First-principles data

Calculations on CdZn2O3 in P3m1, no. 156 with DFT-PBE yield an energy of formation of -1.23 eV/atom.
With SevenNet-0 (machine-learned potential), we obtain for Ba4As3 in I-43d an energy of formation of -1.15 eV/atom.
With DFT-PBE, we obtain for Ti2TaWAl8 in Imm2, no. 44 (remark: doubtful: it includes the strain energy of another functional's geometry) an energy of formation of -0.26 eV/atom.
Calculations on CrTiWN3 in P-3m1, no. 164 with PET-OMat-S (machine-learned potential) yield an energy of formation of -0.72 eV/atom.
Calculations on Cs2Zn3ZrF12 in R-3m, no. 166 with DFT (LDA) yield an energy of formation of -3.04 eV/atom.
With DFT-PBEsol, we obtain for ordered ZrS1.5Se0.5 in Imm2, no. 44 an energy of formation of -1.53 eV/atom.
Calculations on ZrNbGe2Si2 in C2, no. 5 with MACE-MPA-0 (machine-learned potential) yield an energy of formation of -0.46 eV/atom.
With PET-OMat-S (machine-learned potential), we obtain for Fe2Co3Ni3 in P-4m2, no. 115 an energy of formation of -0.04 eV/atom.
Calculations on In5AlAs6 in Immm, no. 71 with DFT-PBEsol (remark: doubtful: it includes the strain energy of another functional's geometry) yield an energy of formation of 0.10 eV/atom.
With PET-OMat-S (machine-learned potential), we obtain for CoPt4Ni3Si8 in Pm, no. 6 an energy of formation of -0.57 eV/atom.
Calculations on BiTaTe2Se2 in P3m1, no. 156 with PBE+D3(BJ) yield an energy of formation of -0.24 eV/atom.
Calculations on RuNiGe4 in R-3m, no. 166 with DFT-r2SCAN yield an energy of formation of -0.08 eV/atom.
Calculations on Ba2TiSbS6 in P-3m1, no. 164 with DFT (LDA) yield an energy of formation of -1.39 eV/atom.
Calculations on PdNiSi2 in Pmc2_1, no. 26 with DFT-PBE yield an energy of formation of -0.51 eV/atom.
With DFT-PBEsol, we obtain for Pb3C2Ge in Pm, no. 6 (remark: doubtful: it includes the strain energy of another functional's geometry) an energy of formation of 1.20 eV/atom.
Calculations on Ru3Pt2Ni3 in P4mm, no. 99 with DFT-PBE (remark: doubtful: it includes the strain energy of another functional's geometry) yield an energy of formation of 0.03 eV/atom.
With DFT-r2SCAN, we obtain for Pt2HgTe3 in P-3m1 an energy of formation of -0.41 eV/atom.
With DFT-r2SCAN, we obtain for Ti4FeS8 in F-43m, no. 216 (remark: doubtful: it includes the strain energy of another functional's geometry) an energy of formation of -1.39 eV/atom.
With DFT-r2SCAN, we obtain for Sn2PbSi2 in R3m, no. 160 an energy of formation of 0.26 eV/atom.
In the lab, MoN (phase not stated) shows a formation enthalpy of -17 kcal/mol. Calculations on MoN in P6_3/mmc, no. 194 with DFT-PBE (remark: doubtful: it includes the strain energy of another functional's geometry) yield an energy of formation of -0.41 eV/atom.
With DFT (LDA), we obtain for TiMoGe in P-62m (remark: doubtful: it includes the strain energy of another functional's geometry) an energy of formation of -0.45 eV/atom.
With DFT (LDA), we obtain for In4GaAl2As7 in R3m an energy of formation of -0.30 eV/atom.
Calculations on a two-dimensional structure of GaSb with SevenNet-l3i5 (machine-learned potential) yield an energy of formation of 0.05 eV/atom.
Calculations on Pb2SSe in Pmmn with DFT-PBEsol yield an energy of formation of -0.54 eV/atom.
With PBE+D3, we obtain for Sb2Se2Te in R-3m, no. 166 an energy of formation of -0.18 eV/atom.
With DFT-PBEsol, we obtain for SrScSn2Si2 in Amm2 an energy of formation of -0.29 eV/atom.
Calculations on AgCuSn2 in P4mm, no. 99 with DFT (LDA) yield an energy of formation of 0.13 eV/atom.
With DFT-PBE, we obtain for YTiCoNi in Pmc2_1, no. 26 an energy of formation of -0.21 eV/atom.
With DFT (LDA), we obtain for Na2FeO3 in Cmc21 (remark: doubtful: it includes the strain energy of another functional's geometry) an energy of formation of -1.64 eV/atom.
With DFT (LDA), we obtain for HfTeSe in P3m1, no. 156 an energy of formation of -1.07 eV/atom.
With revPBE+D3(BJ), we obtain for CuPt-ordered Ga2AsSb in R3m an energy of formation of -0.14 eV/atom.
Calculations on Cs2LiGaI6 in P4/mmm with DFT-PBE yield an energy of formation of -1.15 eV/atom.